{"formula": "BaSnF6", "sg": "R-3", "case": "F monovacancy", "xc": "r2SCAN with HSE06 band edges", "transition level above valence band (+1/0) [eV]": 5.30, "transition level below conduction band (+1/0) [eV]": 2.55, "transition level above valence band (0/-1) [eV]": 5.71, "transition level below conduction band (0/-1) [eV]": 2.14}
{"formula": "Cu2HgSiTe2S2", "sg": "C2", "case": "S-site N", "xc": "r2SCAN with HSE06 band edges", "transition level above valence band (0/-1) [eV]": 0.02, "transition level below conduction band (0/-1) [eV]": 0.99}
{"formula": "LaSeF", "sg": "P6_3/mmc", "case": "antisite Se on the F sublattice", "xc": "DD-RSH-CAM", "transition level above valence band (+3/+2) [eV]": 0.74, "transition level below conduction band (+3/+2) [eV]": 2.32, "transition level above valence band (+2/+1) [eV]": 0.78, "transition level below conduction band (+2/+1) [eV]": 2.28, "transition level above valence band (+1/-1) [eV]": 1.88, "transition level below conduction band (+1/-1) [eV]": 1.18}
{"formula": "Cu2HfTe2S", "sg": "C2/m", "case": "S-site F", "xc": "HSE06", "transition level above valence band (+1/0) [eV]": 0.38, "transition level below conduction band (+1/0) [eV]": 0.03}